NiAs-type ZrTe was studied in BEEF-vdW, where its computed E_gap equals 0.00 eV. K2LiAgTiS4 (P1) was studied in M11, where its computed E_gap equals 5.85 eV. Within PBEsol0, MgCd4STe4 (P1) is found to have a computed E_gap of 2.12 eV. Within HSE06, the (110) surface of GeSi2 (I41/amd) (6.9 Å film, hydrogen-capped) is found to have a computed E_gap of 2.35 eV. Within PBEsol, the (11-20) RbGeSbBr6 surface (P312) (d_slab = 7.2 Å) is found to have a computed E_gap of 2.57 eV. Within HSE12s, the (010) CdNa6Ge2 surface (C2/m) (d_slab = 7.8 Å) is found to have a computed E_gap of 0.00 eV. Within HISS, the (110) Ga2InAs3 surface (C2221) (d_slab = 11.0 Å) is found to have a computed E_gap of 1.54 eV. Co5NiAl6 (P2/m) was studied in PBEsol, where its computed E_gap equals 0.00 eV. the (001) TlI3 surface (Pnma) (d_slab = 4.8 Å) was studied in r²SCAN, where its computed E_gap equals 2.08 eV. In the lab, bulk Ta2BaO6 (orthorhombic) shows a band gap of 4.1 eV. the (11-20) Ta2BaO6 surface (P-31m) (d_slab = 10.7 Å) was studied in r²SCAN, where its computed E_gap equals 4.53 eV. Within HSEsol, the (11-20) La2SbSe surface (R-3m) (d_slab = 4.4 Å) is found to have a computed E_gap of 0.00 eV. the (100) MoTa surface (P4/nmm) (d_slab = 9.6 Å) was studied in HSE12s, where its computed E_gap equals 0.00 eV. PtTiO4 (I41md) was studied in r²SCAN, where its computed E_gap equals 1.03 eV. Within HISS, the (100) PdSr3P4 surface (Immm) (d_slab = 11.5 Å) is found to have a computed E_gap of 0.00 eV. RhKSe2 (R-3m) was studied in revTPSS, where its computed E_gap equals 0.86 eV. the (11-20) Au2Sr2PAs surface (P-6m2) (d_slab = 4.4 Å) was studied in HSE06, where its computed E_gap equals 1.32 eV.